Task: estimate the PBE0 result for the complex formed by a Si atom occupying an Al lattice site and a Zr atom occupying an Al lattice site in wurtzite AlN (P63mc).
Answer: complex binding energy for Si_{Al}^{•} + Zr_{Al}^{•} → (Si_{Al}–Zr_{Al})^{••} (positive = bound) -0.48 eV, complex binding energy for Si_{Al}^{•} + Zr_{Al}^{×} → (Si_{Al}–Zr_{Al})^{•} (positive = bound) 0.21 eV and complex binding energy for Si_{Al}^{•} + Zr_{Al}′ → (Si_{Al}–Zr_{Al})^{×} (positive = bound) 0.74 eV

Task: estimate the r²SCAN result for Ti on Hf's site next to interstitial O in monoclinic HfO2 (P21/c).
Answer: (+/2+) level relative to the valence band maximum 0.12 eV, (0/+) level relative to the valence band maximum 0.54 eV, (2-/0) level relative to the valence band maximum 1.56 eV, (3-/2-) level relative to the valence band maximum 3.64 eV and (4-/3-) level relative to the valence band maximum 4.70 eV